Computed values

| formula | space group | theory | DOS(E_F) (with SOC) [per eV per atom] | binding energy per atom relative to free atoms (SOC included) [eV/atom] |
|---|---|---|---|---|
| Hf2Ni9Zn | P4/mmm | r2SCAN | 0.42 | 4.91 |